First-principles data

DD-PBE0 run on Cl on O's site in amorphous InGaZnO4 of low density (4.75 g/cm³), Fermi level at the conduction band minimum, against ½Cl2 and ½O2 (remark: a learned potential made the glass; not checked against measurements; some of its traps are shallow in r2SCAN, and may ionise in a larger cell) finished: formation energy spread (1σ) over sites at charge -1 = 0.51 eV